| Compound | Space group | Case | Method | Remark | Highest Γ-point phonon frequency [cm⁻¹] |
|---|---|---|---|---|---|
| Sc2PdSb3 | P-4m2 | - | GGA-PBEsol | without LO-TO splitting | 204 |
| InBAsSb | P4/mmm | - | optB88-vdW | without LO-TO splitting | 205 |
| PtTeSe4 | C2/m | - | rVV10 | without LO-TO splitting | 201 |
| MgScPd2 | Cmmm | - | PET-MAD-S 1.6 (machine-learned potential) | without LO-TO splitting | 283 |
| V2Os | P-3m1 | - | SOGGA11 | without LO-TO splitting | 304 |
| Sr2AuHg3 | Imm2 | - | MACE-MPA-0 (machine-learned potential) | without LO-TO splitting | 116 |
| YHfPt2 | P4/mmm | - | SOGGA | without LO-TO splitting | 180 |
| Cs2MgGeS4 | I-42m | - | r²SCAN | without LO-TO splitting | 387 |
| Gd6TaO12 | R-3 | - | MACE-MPA-0 (machine-learned potential) | without LO-TO splitting | 702 |
| Pt2Ge3 | P6_3/mmc | - | GGA-PBEsol | without LO-TO splitting | 214 |
| TlZnSbBr6 | P312 | - | PET-OMAD-S (machine-learned potential) | without LO-TO splitting | 177 |
| La2SiO5 | C2/c | -1.5% biaxial strain in the (001) plane | GGA-PBEsol | without LO-TO splitting | 932 |
| Pb7SSe4Te2 | R-3m | - | PET-OMat-S (machine-learned potential) | without LO-TO splitting | 185 |
| BaCdBiCl | P4/nmm | - | SevenNet-l3i5 (machine-learned potential) | without LO-TO splitting | 184 |
| ZrCo6P4 | P-6m2 | - | SevenNet-0 (machine-learned potential) | without LO-TO splitting | 347 |
| Tl2NiCl5 | I4mm | - | GGA-PBEsol | without LO-TO splitting | 362 |
| In2B2Al3Sb7 | R3m | - | PET-OMat-S (machine-learned potential) | without LO-TO splitting | 538 |
| C14H24Pb2 | C2/m | - | PET-MAD-S 1.6+D3(BJ) (machine-learned potential) | without LO-TO splitting | 3171 |
| BaSrPt | P4/nmm | - | r²SCAN | without LO-TO splitting | 150 |
| ScMnSn | Pnma | - | PET-OMat-S (machine-learned potential) | without LO-TO splitting | 223 |
| Ru3Cu7 | Cm | - | SevenNet-l3i5 (machine-learned potential) | without LO-TO splitting | 237 |
| MnNiS2O8 | P-3m1 | - | MACE-MPA-0 (machine-learned potential) | without LO-TO splitting | 1167 |
| Ir6ZnAl5 | Cmmm | - | PET-MAD-S 1.6 (machine-learned potential) | without LO-TO splitting | 432 |
| WMoTe4 | Amm2 | - | DFT-LDA | without LO-TO splitting | 283 |